Simulation summary

Calculations on Cs2RbTlCl4 (space group No. 139) (uniaxially strained by +1% along [001]) with HSE06 yield a mean lateral strain ε_lat of -0.149 %.
Calculations on Ga2BP3 (space group P3m1) (+2.4% uniaxial strain along [0001]) with r2SCAN yield a mean lateral strain ε_lat of -0.421 %.